First-principles data

Within DD-RSH-CAM, a Cl interstitial in ferroelectric orthorhombic ZrO₂ (remark: this charge state isn't settled) is found to have a dNN(Cl–O) at q = +3 of 1.58 angstrom and a dNN(Cl–Zr) at q = -3 of 2.42 angstrom. A Cl interstitial in ferroelectric LiTaO₃ was studied in r2SCAN (remark: the guest may have taken a host atom's site), where its dNN(Cl–O) at q = +3 equals 1.63 angstrom, its dNN(Cl–O) at q = +2 equals 1.67 angstrom and its dNN(Cl–O) at q = +1 equals 1.76 angstrom. Within HSE06, a Cl interstitial in sapphire (Al₂O₃) (remark: this charge state isn't settled) is found to have a dNN(Cl–O) at q = +5 of 1.50 angstrom and a dNN(Cl–O) at q = +3 of 1.74 angstrom. Interstitial Cl in cubic Sc2O3 (space group Ia-3) was studied in HSE06, where its dNN(Cl–O) at q = +3 equals 1.57 angstrom, its dNN(Cl–O) at q = +1 equals 1.65 angstrom and its dNN(Cl–Sc) at q = -1 equals 2.37 angstrom.